Relaxed structures from a DFT study of Sc on Si's site at the C core of the 30° Shockley partial in SiC (F-43m)

They can include metastable forms and reference structures, such as a clean host or a free molecule. Learned potentials proposed many of the starting structures, and made any amorphous part.

The defect in the dipole's cell (C288ScSi287, charge +1), relaxed in r2SCAN:
576
Lattice="16.4965 -15.1155 0.7512 15.6266 15.1155 -0.6638 0 0 12.3218" pbc="T T T"
C 9.625 7.253 -0.271
Si 20.337 5.356 -0.161
C 20.323 7.228 -0.17
Si 11.408 7.858 -0.19
Si 22.092 7.864 -0.227
C 11.426 9.759 -0.175
Si 13.275 2.821 -0.079
Si 18.616 2.836 -0.066
C 13.228 4.71 -0.137
C 18.576 4.716 -0.116
Si 15.002 5.336 -0.117
C 14.987 7.224 -0.132
Si 16.765 7.851 -0.128
C 16.769 9.736 -0.109
Si 13.22 10.37 -0.115
Si 18.546 10.361 -0.127
C 18.562 12.241 -0.077
C 16.863 2.198 -0.04
C 13.262 12.266 -0.049
Si 15.067 12.897 -0.028
Si 15.27 -2.203 0.146
C 9.982 -0.377 0.128
C 15.187 -0.32 0.066
Si 11.67 0.298 0.055
Si 16.943 0.314 0.05
C 13.508 -2.836 0.173
Si 9.994 -2.251 0.233
Si 20.643 -2.196 0.196
C 22.518 -5.326 0.321
C 24.323 -2.757 0.343
Si 8.253 -4.806 0.364
Si 24.312 -4.696 0.39
C 8.273 -2.987 0.358
C 6.465 -5.392 0.452
Si 4.702 -2.242 0.551
Si 26.155 -2.209 0.615
C 4.72 -0.365 0.67
Si 3.039 0.311 0.739
C 31.67 -0.322 0.834
C 26.323 -0.301 0.86
Si 29.926 0.321 0.876
C 3.179 2.203 0.915
Si 4.993 2.803 0.932
C 5.091 4.707 1.04
Si 26.555 2.913 1.111
Si 24.766 0.518 1.195
C 26.548 4.768 1.157
Si 6.908 5.339 1.17
Si 8.708 7.866 1.24
C 7.38 -0.491 1.268
C 24.78 2.311 1.259
C 10.533 4.695 1.332
Si 22.994 5.39 1.291
C 22.988 7.25 1.297
Si 10.616 2.787 1.438
Si 21.259 2.862 1.415
C 15.908 4.712 1.433
C 21.238 4.734 1.373
Si 12.312 5.329 1.384
Si 17.675 5.343 1.422
C 12.307 7.227 1.365
C 17.659 7.225 1.408
Si 14.092 7.849 1.404
Si 19.431 7.855 1.38
C 14.104 9.743 1.425
C 19.431 9.731 1.396
Si 15.891 10.368 1.442
C 8.957 2.055 1.531
C 14.194 2.195 1.488
C 19.522 2.207 1.481
Si 15.955 2.827 1.486
C 15.928 12.258 1.5
Si 17.718 12.892 1.49
C 12.535 -0.329 1.634
C 17.863 -0.316 1.604
C 23.21 -0.281 1.611
Si 9.046 0.241 1.626
Si 14.285 0.311 1.597
Si 19.61 0.326 1.582
C 14.393 -12.901 1.678
Si 16.183 -12.27 1.659
C 16.228 -10.381 1.721
Si 18.02 -9.757 1.731
Si 16.224 -4.718 1.741
C 16.182 -2.832 1.697
Si 12.613 -2.21 1.714
Si 17.949 -2.203 1.696
Si 12.7 -9.728 1.768
C 12.693 -7.855 1.791
C 18.032 -7.863 1.76
Si 14.47 -7.228 1.761
Si 19.823 -7.242 1.797
C 14.45 -5.346 1.753
C 19.816 -5.342 1.785
Si 10.891 -4.734 1.816
Si 21.602 -4.715 1.836
C 10.861 -2.86 1.787
C 21.577 -2.81 1.779
Si 7.363 -2.296 1.842
Si 23.363 -2.186 1.822
C 23.404 -7.86 1.932
Si 9.138 -7.241 1.893
C 9.126 -5.379 1.907
C 25.216 -5.327 1.968
Si 5.579 -4.763 2.008
C 5.594 -2.898 2.037
Si 27.021 -4.735 2.103
Si 5.8 0.268 2.104
C 27.052 -2.825 2.169
Si 28.875 -2.22 2.245
C 2.175 -0.331 2.272
Si 0.435 0.315 2.316
C 28.987 -0.317 2.391
Si 27.275 0.364 2.459
C 6.007 2.149 2.456
C 27.374 2.239 2.63
Si 25.667 5.39 2.723
Si 7.875 2.716 2.824
Si 23.87 2.925 2.825
C 7.821 4.652 2.76
C 23.89 4.77 2.813
Si 9.612 5.306 2.838
C 9.608 7.225 2.809
C 13.229 4.708 2.946
Si 20.337 5.358 2.92
C 14.99 7.226 2.948
C 20.325 7.232 2.909
Si 11.401 7.847 2.889
Si 22.094 7.87 2.851
C 11.415 9.754 2.905
C 11.544 2.18 3.014
C 16.864 2.198 3.038
C 22.157 2.234 2.96
Si 13.294 2.817 3.019
Si 18.615 2.837 3.014
C 18.577 4.717 2.963
Si 15.004 5.337 2.965
Si 16.768 7.853 2.952
C 16.777 9.741 2.971
Si 13.214 10.367 2.965
Si 18.559 10.369 2.953
C 13.249 12.266 3.029
C 18.6 12.258 3.001
C 15.202 -0.321 3.142
C 20.522 -0.308 3.149
Si 16.949 0.314 3.126
Si 22.236 0.371 3.092
Si 15.053 12.895 3.051
C 17.037 -12.905 3.194
Si 13.538 -12.254 3.237
Si 18.835 -12.277 3.206
Si 15.275 -2.206 3.225
Si 11.604 0.297 3.159
C 13.565 -10.372 3.293
C 18.898 -10.385 3.274
Si 20.703 -9.771 3.323
Si 15.351 -9.744 3.271
C 15.355 -7.859 3.296
Si 11.805 -7.233 3.345
Si 17.139 -7.234 3.297
C 11.789 -5.362 3.341
C 17.124 -5.345 3.289
Si 13.555 -4.722 3.295
Si 18.904 -4.722 3.308
C 13.517 -2.843 3.253
C 18.865 -2.829 3.259
Si 9.958 -2.235 3.332
Si 20.636 -2.2 3.281
C 9.822 -0.382 3.257
C 10.033 -7.87 3.404
C 20.717 -7.868 3.352
Si 22.51 -7.24 3.437
C 22.514 -5.327 3.409
C 24.316 -2.767 3.431
C 6.458 -5.378 3.533
Si 8.219 -4.732 3.452
Si 24.309 -4.703 3.476
C 8.184 -2.822 3.455
Si 4.771 -2.241 3.619
Si 26.145 -2.211 3.701
C 4.946 -0.349 3.71
Si 3.146 0.302 3.794
C 26.292 -0.296 3.937
C 31.632 -0.324 3.912
Si 29.894 0.325 3.96
C 3.26 2.196 3.967
Si 5.086 2.807 4.017
C 5.104 4.706 4.116
Si 26.544 2.914 4.206
C 26.544 4.768 4.243
Si 6.911 5.305 4.258
Si 8.707 7.858 4.322
Si 24.749 0.52 4.361
C 24.768 2.314 4.351
C 10.523 4.687 4.418
Si 22.99 5.391 4.372
C 12.302 7.222 4.444
C 22.987 7.25 4.37
C 8.768 2.117 4.468
Si 10.571 2.786 4.493
Si 21.251 2.861 4.505
C 15.91 4.711 4.514
C 21.235 4.733 4.452
Si 12.312 5.324 4.466
Si 17.677 5.343 4.503
C 17.659 7.224 4.489
Si 14.09 7.847 4.483
Si 19.43 7.853 4.461
C 14.103 9.742 4.502
C 19.429 9.728 4.48
Si 15.892 10.368 4.519
C 14.208 2.193 4.575
C 19.514 2.206 4.561
Si 15.963 2.826 4.57
C 15.929 12.259 4.571
Si 17.721 12.895 4.558
Si 16.173 -12.267 4.741
C 12.549 -0.335 4.689
C 17.848 -0.319 4.682
C 23.181 -0.285 4.685
Si 14.295 0.308 4.663
Si 19.589 0.324 4.665
C 14.379 -12.9 4.761
C 16.222 -10.379 4.802
Si 18.016 -9.751 4.813
C 18.028 -7.861 4.841
Si 14.467 -7.229 4.843
C 14.448 -5.348 4.836
Si 16.221 -4.72 4.822
C 16.177 -2.835 4.779
Si 12.617 -2.216 4.785
Si 17.942 -2.205 4.777
Si 8.944 0.252 4.844
Si 12.696 -9.729 4.852
C 12.691 -7.857 4.874
Si 19.819 -7.242 4.878
C 19.812 -5.343 4.866
Si 10.894 -4.742 4.888
Si 21.597 -4.715 4.92
C 10.867 -2.872 4.85
C 21.569 -2.811 4.862
Si 23.353 -2.185 4.91
C 23.414 -7.891 4.998
Si 9.138 -7.247 4.954
C 9.128 -5.386 4.953
C 25.214 -5.336 5.049
Si 5.574 -4.767 5.098
C 5.578 -2.903 5.146
Si 7.34 -2.296 5.104
Si 27.016 -4.732 5.186
C 27.043 -2.818 5.254
Si 28.866 -2.218 5.328
C 2.191 -0.324 5.306
Si 0.442 0.316 5.364
Si 5.724 0.291 5.362
C 28.967 -0.316 5.476
Si 27.245 0.365 5.587
C 5.956 2.177 5.584
C 7.344 -0.493 5.687
C 27.363 2.24 5.718
C 7.807 4.669 5.848
Si 25.657 5.397 5.809
Si 7.805 2.751 5.897
Si 23.863 2.932 5.924
C 23.879 4.783 5.891
Si 9.605 5.311 5.927
C 9.607 7.225 5.89
Si 22.092 7.862 5.931
C 22.148 2.228 6.036
C 13.227 4.708 6.025
C 18.577 4.715 6.045
Si 15.004 5.336 6.045
Si 20.337 5.355 6.002
C 14.987 7.224 6.028
C 20.324 7.227 5.99
Si 11.401 7.847 5.969
Si 16.765 7.851 6.032
C 11.417 9.753 5.982
Si 13.216 10.368 6.043
Si 18.548 10.363 6.033
C 11.512 2.18 6.069
C 16.866 2.196 6.123
Si 13.281 2.821 6.086
Si 18.617 2.835 6.098
C 16.77 9.737 6.051
C 18.566 12.246 6.081
C 13.257 12.265 6.103
Si 15.062 12.896 6.126
C 15.188 -0.323 6.227
C 20.49 -0.306 6.213
Si 11.675 0.296 6.221
Si 16.942 0.311 6.209
Si 22.213 0.352 6.173
C 17.053 -12.905 6.256
Si 13.526 -12.255 6.321
Si 18.861 -12.277 6.267
C 18.903 -10.385 6.344
C 13.51 -2.841 6.336
C 18.857 -2.832 6.338
Si 15.27 -2.207 6.307
C 9.983 -0.369 6.298
C 13.561 -10.374 6.375
Si 20.705 -9.774 6.403
Si 15.346 -9.744 6.351
C 15.353 -7.86 6.377
C 20.719 -7.871 6.429
Si 11.801 -7.23 6.428
Si 17.135 -7.234 6.378
C 11.782 -5.358 6.424
C 17.121 -5.346 6.369
Si 13.551 -4.721 6.378
Si 18.9 -4.722 6.388
Si 9.995 -2.255 6.4
Si 20.623 -2.195 6.36
C 10.024 -7.853 6.487
Si 22.515 -7.254 6.511
C 22.515 -5.337 6.484
Si 8.255 -4.814 6.527
C 8.277 -2.997 6.524
C 24.314 -2.767 6.509
C 6.466 -5.395 6.61
Si 24.31 -4.701 6.557
Si 4.706 -2.233 6.703
Si 26.14 -2.185 6.798
C 4.73 -0.339 6.809
Si 3.043 0.319 6.889
C 31.661 -0.322 6.978
Si 29.916 0.323 7.031
C 26.278 -0.279 7.071
C 3.224 2.209 7.053
Si 5.055 2.816 7.119
C 5.093 4.713 7.206
Si 26.518 2.91 7.293
C 26.542 4.771 7.324
C 7.367 -0.503 7.426
C 24.745 2.353 7.422
Si 6.904 5.31 7.353
Si 8.705 7.861 7.406
C 8.78 2.145 7.489
C 10.526 4.698 7.496
C 21.236 4.733 7.535
Si 12.312 5.328 7.548
Si 22.99 5.399 7.454
C 12.303 7.225 7.524
C 22.985 7.258 7.455
Si 19.431 7.854 7.541
C 14.196 2.193 7.648
C 19.518 2.207 7.646
Si 10.567 2.802 7.565
Si 15.957 2.825 7.648
Si 21.26 2.858 7.585
C 15.908 4.711 7.595
Si 17.676 5.342 7.584
C 17.659 7.224 7.569
Si 14.09 7.849 7.564
C 14.102 9.742 7.583
C 19.43 9.731 7.556
Si 15.89 10.368 7.6
Si 17.716 12.893 7.645
C 23.085 -0.308 7.692
Si 9.003 0.27 7.75
Si 19.592 0.323 7.742
Si 24.717 0.536 7.749
C 15.926 12.259 7.655
C 14.384 -12.901 7.831
Si 16.174 -12.269 7.809
C 12.538 -0.33 7.795
C 17.85 -0.319 7.766
Si 14.288 0.309 7.759
C 16.224 -10.38 7.877
Si 18.016 -9.752 7.889
Si 12.693 -9.73 7.933
C 18.028 -7.862 7.918
Si 14.467 -7.229 7.923
C 14.449 -5.349 7.916
C 19.809 -5.346 7.943
Si 16.221 -4.72 7.903
C 10.864 -2.862 7.947
C 16.178 -2.836 7.859
C 21.554 -2.821 7.936
Si 12.615 -2.211 7.876
Si 17.942 -2.206 7.858
C 12.691 -7.857 7.954
Si 19.818 -7.241 7.956
Si 10.893 -4.736 7.978
Si 21.593 -4.716 7.994
Si 7.359 -2.301 8.004
Si 23.328 -2.169 7.966
C 23.411 -7.886 8.078
Si 9.137 -7.24 8.056
C 9.127 -5.379 8.07
C 25.217 -5.333 8.128
Si 5.577 -4.763 8.166
C 5.588 -2.897 8.193
Si 27.022 -4.734 8.264
C 27.059 -2.829 8.329
Si 5.787 0.275 8.271
Si 28.882 -2.219 8.405
C 2.172 -0.33 8.416
C 29.019 -0.32 8.548
Si 0.432 0.317 8.463
Si 27.3 0.336 8.635
C 5.97 2.15 8.648
C 27.373 2.23 8.791
C 7.809 4.665 8.926
Si 25.662 5.397 8.888
Si 7.823 2.734 8.973
Si 23.885 2.962 8.993
C 23.878 4.805 8.979
Si 9.602 5.31 9.01
C 9.606 7.227 8.971
Si 22.094 7.874 9.013
C 11.505 2.184 9.141
C 22.167 2.23 9.121
C 13.225 4.707 9.105
C 18.578 4.717 9.126
Si 15.001 5.335 9.125
Si 20.339 5.358 9.082
C 14.988 7.225 9.108
C 20.325 7.233 9.071
Si 11.401 7.847 9.052
Si 16.767 7.852 9.113
C 16.774 9.74 9.131
C 11.418 9.751 9.064
Si 13.215 10.367 9.126
Si 18.556 10.367 9.113
Si 22.22 0.343 9.236
C 16.865 2.198 9.202
Si 13.273 2.817 9.163
Si 18.617 2.836 9.178
C 13.256 12.264 9.189
C 18.591 12.254 9.159
Si 15.058 12.895 9.21
C 17.028 -12.904 9.332
Si 18.822 -12.272 9.338
C 15.203 -0.322 9.307
C 20.495 -0.309 9.309
Si 11.591 0.303 9.307
Si 16.95 0.313 9.292
Si 13.53 -12.258 9.396
C 18.894 -10.379 9.424
Si 15.349 -9.746 9.43
C 13.518 -2.842 9.415
C 18.858 -2.832 9.421
Si 15.276 -2.206 9.388
Si 20.628 -2.198 9.44
C 9.805 -0.362 9.383
C 13.565 -10.374 9.453
Si 20.699 -9.764 9.488
C 15.355 -7.86 9.457
C 20.716 -7.861 9.507
Si 11.806 -7.23 9.507
Si 17.138 -7.235 9.458
C 11.79 -5.359 9.503
C 17.123 -5.346 9.451
Si 13.556 -4.721 9.457
Si 18.902 -4.722 9.469
Si 9.951 -2.224 9.479
C 10.034 -7.862 9.568
Si 22.512 -7.234 9.587
C 22.517 -5.32 9.556
Si 8.218 -4.727 9.615
Si 24.314 -4.686 9.63
C 8.18 -2.816 9.616
C 24.329 -2.745 9.578
C 6.457 -5.373 9.693
Si 4.759 -2.247 9.776
Si 26.178 -2.193 9.871
C 4.919 -0.367 9.857
Si 3.125 0.307 9.945
C 31.651 -0.324 10.07
Si 29.916 0.321 10.119
Si 24.784 0.534 10.13
C 3.187 2.202 10.093
C 26.423 -0.314 10.17
Si 5 2.799 10.166
C 5.092 4.712 10.271
Si 26.545 2.917 10.367
C 26.553 4.776 10.404
Si 6.908 5.335 10.427
C 8.81 2.094 10.503
C 24.787 2.348 10.506
Si 22.992 5.401 10.535
C 22.986 7.258 10.538
Si 8.704 7.868 10.484
Si 10.541 2.789 10.642
C 10.523 4.696 10.575
C 21.238 4.735 10.615
Si 12.307 5.325 10.628
C 12.305 7.225 10.605
C 17.659 7.224 10.65
Si 14.09 7.848 10.644
Si 19.43 7.854 10.622
C 19.428 9.73 10.641
C 14.194 2.194 10.725
C 19.521 2.207 10.726
Si 15.955 2.827 10.727
Si 21.263 2.861 10.657
C 15.908 4.711 10.674
Si 17.676 5.343 10.664
C 14.104 9.743 10.664
Si 15.891 10.368 10.681
C 15.929 12.26 10.734
Si 17.721 12.894 10.721
C 12.542 -0.331 10.842
C 23.217 -0.267 10.808
Si 14.288 0.31 10.821
Si 19.6 0.326 10.828
C 14.387 -12.901 10.915
Si 16.176 -12.268 10.894
C 16.18 -2.833 10.942
Si 12.614 -2.211 10.942
Si 17.946 -2.204 10.94
C 17.856 -0.317 10.854
C 16.225 -10.38 10.96
Si 18.017 -9.752 10.971
Si 12.7 -9.726 11.012
C 12.695 -7.853 11.036
C 18.031 -7.86 11.001
Si 14.471 -7.227 11.004
Si 19.822 -7.238 11.038
C 14.451 -5.346 10.998
C 19.816 -5.339 11.025
Si 10.893 -4.735 11.044
Si 16.224 -4.718 10.985
C 10.862 -2.864 11.001
C 21.578 -2.806 11.015
Si 23.364 -2.154 11.047
Si 8.944 0.275 10.989
C 23.402 -7.859 11.14
Si 9.138 -7.24 11.116
C 9.128 -5.38 11.115
Si 21.604 -4.709 11.073
C 25.217 -5.324 11.206
Si 5.574 -4.763 11.26
Si 27.025 -4.737 11.347
C 5.575 -2.898 11.307
Si 7.335 -2.274 11.266
C 27.063 -2.837 11.416
Si 28.884 -2.217 11.492
C 2.19 -0.326 11.472
Si 0.444 0.315 11.53
Si 5.657 0.281 11.513
C 29.021 -0.318 11.649
Si 27.3 0.345 11.696
C 5.674 2.107 11.688
C 7.324 -0.455 11.854
C 27.387 2.232 11.871
Si 23.893 2.93 12.043
C 7.809 4.842 11.983
Si 25.664 5.402 11.963
C 23.889 4.781 12.057
Si 9.594 5.334 12.079
C 11.515 2.18 12.224
C 22.171 2.241 12.199
Sc 7.697 2.684 12.186
Si 22.262 0.374 12.292
C 17.041 -12.906 12.42
Si 18.842 -12.282 12.424
C 20.539 -0.304 12.389
Si 13.54 -12.257 12.478
C 13.57 -10.373 12.535
C 18.899 -10.388 12.506
Si 15.353 -9.745 12.512
C 15.358 -7.859 12.538
Si 17.141 -7.233 12.539
C 17.127 -5.344 12.531
Si 13.551 -4.717 12.537
Si 18.908 -4.719 12.549
C 18.87 -2.827 12.501
Si 20.703 -9.774 12.558
C 20.719 -7.867 12.59
C 10.026 -7.85 12.647
Si 11.803 -7.225 12.587
C 11.781 -5.352 12.583
Si 22.515 -7.243 12.668
